Simulation summary

Compound; Space group; System; Method; Result
(101̄0)-oriented trigonal potassium germanium fluoride surface; -; 9.7 Å thick; GGA-PBEsol; ionization energy 7.39 eV
GaAlN2; P-4m2; (100) surface, 14.1 Å film; DFT-LDA; calculated band gap 2.07 eV
rhombohedral As₄Ga₂In₃P; R3m; -; GGA-PBE; bulk modulus 54 GPa
bcc molybdenum; -; -; r2SCAN meta-GGA; "density of states within about 0.2 eV of the Fermi level 0.569 states/eV per atom; mean Fermi velocity 8.436 10⁵ m/s"